freestanding (100)-oriented tetragonal HfO<sub>2</sub> (P42/nmc) thin film with a thickness of 8 cation layers, indexing cell 3.6 Å × 3.6 Å × 5.2 Å, HCl uptake of 3 per 37 Å² per side by PBEsol on r2SCAN+rVV10 geometries (remark: not checked against measurements; some molecules are loosely bound and turn easily; sensitive to the arrangement of H) -> vacuum-level difference ΔE<sub>vac</sub> between the two sides (absolute value) 0.00 eV